First-principles data

Compound & Space group & Functional & 400–700 nm absorption cross section per volume of a sphere in water in the small-particle limit [μm²/μm³] & 700–1350 nm absorption cross section per volume of a sphere in water in the small-particle limit [μm²/μm³] \\
\hline
Ti3NiRh2Ga3 & P-62m & DFT-r2SCAN & 10 & 3.2 \\
Ca$_{4}$Cu$_{3}$Si & Pmm2 & DFT-r2SCAN & 31 & 7.9 \\
Sc4GaGeN & Cmcm & DFT-r2SCAN & 16 & 4.5 \\
IrAlSi & Pmn2$_{1}$ & DFT-r2SCAN & 11 & 6.5 \\
La$_{2}$Mg$_{5}$Ag$_{5}$ & Pmmm & DFT-r2SCAN & 29 & 4.5 \\
YNi$_{2}$P$_{2}$ & I4/mmm & DFT-r2SCAN & 16 & 6.0 \\
MgZr$_{2}$ & R$\bar{3}$m & DFT-r2SCAN & 13 & 3.9 \\
Ca$_{3}$Ag$_{2}$Au$_{9}$ & Immm & DFT-r2SCAN & 30 & 4.1 \\
BaPd2Al & R-3m & DFT-r2SCAN & 28 & 5.6 \\
MgCu4ZnIn2 & P4/mmm & DFT-r2SCAN & 10 & 5.1 \\
Au6SiBi2 & Fm-3m & DFT-r2SCAN & 14 & 4.4 \\
Ca$_{2}$YGa$_{6}$ & P6/mmm & DFT-r2SCAN & 15 & 7.4 \\